Computed values

We ran PBE0@PBE on the (11-20) surface of Cs2ClI in R-3m (10.0 Å film) and found that its ionization energy is 6.21 eV.

We ran DFT-PBEsol on the (112̄0) trigonal TiW₂ surface in P3̄m1, No. 164 (4.4 Å film) and found that its work function is 4.63 eV.